Calculated properties

| crystal | case | method | remark | result |
|---|---|---|---|---|
| gas-phase dissociative ionization e⁻ + Si(NMe2)(OMe) → Si(OMe) + NMe2⁺ (rearranged) + 2 e⁻ | - | B2GP-PLYP-D3(BJ)//ωB97X-D3(BJ) | not checked against measurements | thermochemical threshold energy at 0 K 9.68 eV |
| bare rutile SnO2(110) | ordered monolayer of the phosphonic acid C2H7O3P (R-PO(OH)2 → RPO3H* + H*, R = ethyl, H* on a surface anion), 2.33 molecules per nm², 1 per cell | rev-vdW-DF2 | this kind of calculation missed its lab check; sensitive to the slab's thickness; such changes were mostly too negative; protons moved, so the layer isn't quite the equation's product | change in work function on coating (the step in the vacuum level, with no band bending) -1.39 eV |